Simulation summary

Within GGA-PBE, cuprite (Cu2O) (+3% [111] uniaxial strain) is found to have an energy relative to the unstrained cell of -0.117 meV/atom and a uniaxial stress, positive in tension of -0.011 GPa.
CoFe (Pmm2) was studied in AM05 (remark: doubtful: it includes the strain energy of another functional's geometry), where its formation energy equals 0.02 eV/atom.
SnMn (P2_13, cubic) (at the lattice parameters of MnGe) was studied in rev-vdW-DF2, where its density of states within about 0.2 eV of the Fermi level equals 0.875 states/eV per atom, its spin polarisation near the Fermi level equals 3.24 % and its largest spin moment on one atom equals 1.749 μB.
HfTiCN (Cm, monoclinic) (-1.5% [010] uniaxial strain) was studied in PET-OMAD-S (machine-learned potential), where its energy relative to the unstrained cell equals 3.113 meV/atom and its uniaxial stress, positive in tension equals -6.283 GPa.
Within AM05, InSbSe2 (P3m1, trigonal) is found to have a formation energy of -0.11 eV/atom.
Within PET-MAD-S 1.6 (machine-learned potential), ZnMg5Se6 (R3, rhombohedral) is found to have a formation energy of -1.37 eV/atom.
Within GGA-PBEsol, ordered Ba0.5Sr0.5RuO3 (P4/mmm, tetragonal) (-1% equibiaxial strain in (100)) is found to have a lattice constant c of 7.820 Å, a density of 7.122 g/cm³, a mean distance to the nearest neighbour of 2.118 Å, a shortest distance from Sr to its first shell of neighbours of 2.706 Å, a longest distance from Sr to its first shell of neighbours of 2.793 Å and a strain normal to the (100) plane of 0.771 %.
SF4 (P2_12_12_1, orthorhombic) was studied in PET-MAD-S 1.6+D3(BJ) (machine-learned potential) (remark: doubtful: it relaxed to a cell whose proportions differ from the given one's by over 8%), where its volume equals 14.3 Å³/atom.
Within r²SCAN, NbTa2P3 (P-3m1, trigonal) is found to have a bulk modulus of 184 GPa.
Within PET-OMat-S+D3(BJ) (machine-learned potential), LiYS2O8 (Amm2, orthorhombic) (at p = 15 GPa) is found to have a volume of 10.2 Å³/atom.
Cu3Sr2O4Br2 (I4/mmm, tetragonal) (-0.5% [001] uniaxial strain) was studied in r²SCAN, where its net magnetic moment equals 0.09 μB/atom.
ordered ZnS0.4Se0.4Te0.2 (I-4m2, tetragonal) (+3% [001] uniaxial strain) was studied in PBEsol0, where its calculated band gap equals 2.53 eV.